DFT results

Formula & System & Functional & Remark & Ga 1s BE shift (initial state only) vs. mean Ga BE of the defect-free film [eV] & Initial-state chemical shift of the Ga 1s XPS binding energy from the same atom's defect-free value [eV] \\
\hline
amorphous 1:4:1 indium-gallium-zinc oxide & Ga atom (bonded to 4 O; 3.05 Å from the defect) at an O vacancy (charge +2; the missing O was bonded to 3 Ga; nearest metals Ga at 2.3 Å, Ga at 2.3 Å, Ga at 2.9 Å, Zn at 3.0 Å and Ga at 3.0 Å) & DFT (r2SCAN) & not checked against measurements; a learned potential made the glass; includes a lasting rearrangement of the glass; without the cell's charged background, about 0.2 eV higher per unit of positive charge; with the core hole its sign may differ & 0.07 & -0.28 \\
amorphous Ga$_2$O$_3$ & Ga atom (bonded to 4 O; 3.71 Å from the defect) at an O vacancy with one H 3.0 Å away (charge -1; as H on metal; the missing O was bonded to 3 Ga; the metals nearest to the vacant site are Ga at 1.5 Å, Ga at 1.8 Å, Ga at 2.3 Å, Ga at 3.2 Å and Ga at 3.5 Å) & DFT (r2SCAN) & not checked against measurements; a learned potential made the glass; metals trap two of the electrons; without the cell's charged background, about 0.2 eV higher per unit of positive charge; with the core hole its sign may differ & 0.21 & -0.17 \\
non-crystalline Ga-Zn oxide of metal composition Ga:Zn = 5:1 & Ga atom (with a share of the trapped electrons; neighbours O at 1.86, 1.97 and 1.98 Å; nearest metal Ga at 2.51 Å; 1.26 Å from the defect) at an O vacancy (charge 0; the missing O was bonded to 3 Ga; nearest metals Ga at 1.3 Å, Ga at 1.4 Å, Ga at 3.0 Å, Ga at 3.2 Å and Ga at 3.5 Å) & DFT (r2SCAN) & not checked against measurements; a learned potential made the glass; includes a lasting rearrangement of the glass; with the core hole its sign may differ & 0.19 & -0.03 \\
non-crystalline Ga-Zn oxide of metal composition Ga:Zn = 1:1 & Ga atom (bonded to 4 O; 3.87 Å from the defect) at interstitial H (charge -1; as a hydroxyl; nearest metals Zn at 2.6 Å, Ga at 2.6 Å, Zn at 2.7 Å, Zn at 2.8 Å and Ga at 2.9 Å) & DFT (r2SCAN) & not checked against measurements; a learned potential made the glass; metals trap two of the electrons; without the cell's charged background, about 0.2 eV higher per unit of positive charge; with the core hole its sign may differ & 0.05 & -0.01 \\